Simulation summary

Compound & Symmetry & Theory & Largest principal effective mass of holes [mₑ] & Energy separation to the next band at the valence band maximum [eV] & Smallest vertical gap to the next band up among states near the conduction band edge [eV] & Minimum splitting between the top two valence bands near the VBM [eV] & Magnitude of the exchange splitting of the conduction band edge [eV] & Energy separation between the VBM and the opposite-spin valence band edge [eV] \\
\hline
Na5NbO5 & C2/c & DFT (r2SCAN) & 40.12 & 0.12 & 0.75 & 0.00 & 0.00 & 0.00 \\